Formula  Symmetry  Case  Theory  Remark  Result  experiment
VMo₂Se₂Te₄  No. 156  Bi atom occupying a Se lattice site (site 1 of 2), 1 of 8 replaced  r²SCAN  doubtful: the moment doesn't fit the electron count, so bands are partly filled on this k-mesh  total magnetization of the cell 5.999 Bohr magnetons; largest atomic spin magnetic moment 1.599 Bohr magnetons  -
Mn2FeTaO6  R3  Cr substituting for Mn (site 1 of 2), 1 in 8  r2SCAN+rVV10  -  total magnetization of the cell 17 Bohr magnetons; largest atomic spin magnetic moment 4.260 Bohr magnetons  -
CrPO₅  No. 9  neutral P vacancy, 28-atom supercell  r2SCAN+rVV10  -  total magnetization of the cell 1 Bohr magnetons; largest atomic spin magnetic moment 0.354 Bohr magnetons  -
2H-GaAs  -  Pt atom occupying a Ga lattice site, 2.78% Pt doping  GGA-PBEsol  doubtful  total magnetization of the cell 0.242 Bohr magnetons; largest atomic spin magnetic moment 0.046 Bohr magnetons  -
Li3NbO4  I-43m  Cd substituting for Li, 1 in 12  r2SCAN+D3(BJ)  -  total magnetization of the cell 1 Bohr magnetons; largest atomic spin magnetic moment 0.341 Bohr magnetons  -
cubic MnCsCl₃  -  Fe atom occupying a Mn lattice site, 1 of 8 replaced  r2SCAN+rVV10  -  total magnetization of the cell 1 Bohr magnetons; largest atomic spin magnetic moment 4.509 Bohr magnetons  -
In7GaTe4Se4  Pm  Bi substituting for Te (site 1 of 4), 1 in 8  LDA  doubtful  total magnetization of the cell 0.486 Bohr magnetons; largest atomic spin magnetic moment 0.239 Bohr magnetons  -
AgRuCa₂O₆  No. 146  neutral Ag vacancy, 40-atom supercell  vdW-DF-cx  -  total magnetization of the cell 3 Bohr magnetons; largest atomic spin magnetic moment 0.607 Bohr magnetons  -
full-Heusler Co₂MnSi  -  -  r2SCAN+rVV10  -  total magnetization of the cell 40 Bohr magnetons; largest atomic spin magnetic moment 3.135 Bohr magnetons  ordered moment = 3.6 μB (L21, for Mn)
ZnGaInO₄  No. 160  Au atom occupying an In lattice site, 1 of 4 replaced  BLYP  -  total magnetization of the cell 1.999 Bohr magnetons; largest atomic spin magnetic moment 0.847 Bohr magnetons  -
Bi₃SbS₃Te₃  No. 8  neutral Cu interstitial, 30-atom supercell  TASK  doubtful: the moment doesn't fit the electron count, so bands are partly filled on this k-mesh  total magnetization of the cell 0.525 Bohr magnetons; largest atomic spin magnetic moment 0.064 Bohr magnetons  -
Ca₆S₅  No. 12  N atom occupying a S lattice site (site 3 of 3), 1 of 15 replaced  r²SCAN  -  total magnetization of the cell 1 Bohr magnetons; largest atomic spin magnetic moment 0.016 Bohr magnetons  -
orthorhombic perovskite YLaO₃  -  Pb atom occupying an Y lattice site, 1 of 8 replaced  r²SCAN  -  total magnetization of the cell 1 Bohr magnetons; largest atomic spin magnetic moment 0.207 Bohr magnetons  -
β-NaFeO2-type ZnGeN₂  -  Au atom occupying a Zn lattice site, 1 of 8 replaced  GGA-PBEsol  doubtful: the moment doesn't fit the electron count, so bands are partly filled on this k-mesh  total magnetization of the cell 0.707 Bohr magnetons; largest atomic spin magnetic moment 0.199 Bohr magnetons  -
AlGa₂P₂As  No. 156  neutral Al vacancy (next to 1 As and 3 P), 36-atom supercell  rSCAN  doubtful: the moment doesn't fit the electron count, so bands are partly filled on this k-mesh  total magnetization of the cell 2.124 Bohr magnetons; largest atomic spin magnetic moment 0.227 Bohr magnetons  -
In₂CaO₄  No. 63  N atom occupying an O lattice site (next to 2 Ca and 3 In), 1 of 16 replaced  r²SCAN  -  total magnetization of the cell 1 Bohr magnetons; largest atomic spin magnetic moment 0.687 Bohr magnetons  -
Ca₄N₂BrI  No. 166  Te atom occupying a Br lattice site, 1 of 4 replaced  r2SCAN+D3(BJ)-ATM  doubtful: the moment doesn't fit the electron count, so bands are partly filled on this k-mesh  total magnetization of the cell 0.778 Bohr magnetons; largest atomic spin magnetic moment 0.174 Bohr magnetons  -
Al₄InP₂As₃  No. 119  Ti atom occupying an In lattice site, 1 of 5 replaced  GGA-PBEsol  -  total magnetization of the cell 1 Bohr magnetons; largest atomic spin magnetic moment 0.751 Bohr magnetons  -
BaAuSb  P63/mmc  Y substituting for Ba, 1 in 8  HSE06  doubtful  total magnetization of the cell 0.255 Bohr magnetons; largest atomic spin magnetic moment 0.032 Bohr magnetons  -
Al₅GaAs₅Sb  No. 156  neutral As on the Al site (site 1 of 5), 48-atom supercell  r²SCAN  -  total magnetization of the cell 0.000 Bohr magnetons; largest atomic spin magnetic moment 0.000 Bohr magnetons  -
Ruddlesden–Popper antiperovskite Li₇O₂Br₃  -  neutral Br vacancy (12-fold site), 24-atom supercell  r²SCAN  -  total magnetization of the cell 1 Bohr magnetons; largest atomic spin magnetic moment 0.034 Bohr magnetons  -
LaHCl₂  No. 160  neutral Cl vacancy (site 2 of 2), 28-atom supercell  r2SCAN+D3(BJ)  -  total magnetization of the cell 0.999 Bohr magnetons; largest atomic spin magnetic moment 0.107 Bohr magnetons  -
In₂S₃  No. 167  Ag atom occupying an In lattice site, 1 of 16 replaced  GGA-PBEsol  -  total magnetization of the cell 2 Bohr magnetons; largest atomic spin magnetic moment 0.356 Bohr magnetons  -
FeAc₂LiO₆  No. 225  neutral O vacancy, 40-atom supercell  GGA-PBEsol  not the ground state  total magnetization of the cell 12 Bohr magnetons; largest atomic spin magnetic moment 2.716 Bohr magnetons  -
AsNbO4  P-1  neutral Nb-on-As antisite, 36-atom cell  r2SCAN+D3(BJ)  -  total magnetization of the cell 2 Bohr magnetons  -
Bi₂Sr₃Se₆  No. 166  Sn atom occupying a Bi lattice site, 1 of 6 replaced  r2SCAN+D3(BJ)-ATM  -  total magnetization of the cell 1 Bohr magnetons; largest atomic spin magnetic moment 0.207 Bohr magnetons  -
2H-SiC  P63mc  Re substituting for Si, 1 in 36  LDA  -  total magnetization of the cell 1 Bohr magnetons; largest atomic spin magnetic moment 0.626 Bohr magnetons  -
γ-GaSe  No. 160  Ta atom occupying a Ga lattice site (site 2 of 2), 1 of 14 replaced  rVV10  -  total magnetization of the cell 2 Bohr magnetons; largest atomic spin magnetic moment 0.930 Bohr magnetons  -
MgNi2  Fd-3m  Mn substituting for Ni, 1 in 16  HSEsol  doubtful  total magnetization of the cell 12.42 Bohr magnetons  -
spinel Mg₂SiO₄  -  Bi atom occupying a Mg lattice site, 6.25% Bi doping  MS1  -  total magnetization of the cell 0.998 Bohr magnetons; largest atomic spin magnetic moment 0.278 Bohr magnetons  -
Al₂Ca₂O₅  No. 46  Ru atom occupying an Al lattice site (4-fold site), 1 of 8 replaced  GGA-PBEsol  -  total magnetization of the cell 3 Bohr magnetons; largest atomic spin magnetic moment 1.593 Bohr magnetons  -
TaKO₃  No. 12  Ti atom occupying a Ta lattice site (5-fold site), 12.5% Ti doping  TM  -  total magnetization of the cell 1 Bohr magnetons; largest atomic spin magnetic moment 0.213 Bohr magnetons  -